Calculated properties

| Crystal | Symmetry | Functional | Remark | Top optical phonon [cm-1] |
|---|---|---|---|---|
| CrLiCl4 | No. 74 | r2SCAN+U | without LO-TO splitting | 386 |
| MnAgF6 | No. 2 | r2SCAN+U | without LO-TO splitting | 639 |
| Sr2Mn3Sb2O2 | I4/mmm | DFT (r2SCAN) | without LO-TO splitting | 408 |
| CdGe2O5 | No. 2 | DFT (r2SCAN) | without LO-TO splitting | 869 |